clean (100)-oriented TiN surface, reaction Si(nPr)Cl3 → SiC3H7Cl2* + Cl* (Si(nPr)Cl3 = trichloro(propyl)silane), surface cell area 1.16 nm², p = 10 Pa; transition-state theory on r2SCAN+rVV10 (remark: this method missed its lab check on sticking probabilities; its electronic state is in doubt); log10 of the pre-exponential factor for the reaction from the adsorbed state in s⁻¹ at 250 °C 14.0; log10 of the first-order rate constant for reaction of the adsorbed species, in s⁻¹, at 250 °C 1.0; log10(k_rev/s⁻¹) at 250 °C -6.7; log10 of the reaction probability per surface collision at 250 °C -0.5
bare (111) face of copper, reaction HfCp(NMe2)3 → C11H22HfN3* + H* (by C-H scission; HfCp(NMe2)3 = (cyclopentadienyl)tris(dimethylamido)hafnium) at a full inhibitor layer of butyltrihydroxysilane (bound by Si(nBu)(OH)3 → SiC4H11O3* + ½ H2; 5.4 per nm²), surface cell area 1.48 nm²; r2SCAN+rVV10 (remark: not checked against measurements; a surface atom is drawn up, over an unknown barrier; from a constrained structure, not a true saddle; the reference layer relaxed to a lower form); transition-state energy relative to the separated reactants 3.53 eV; activation energy from the adsorbed state 4.11 eV; TS energy on the inhibited surface relative to that on the uninhibited surface, each at its best site 4.18 eV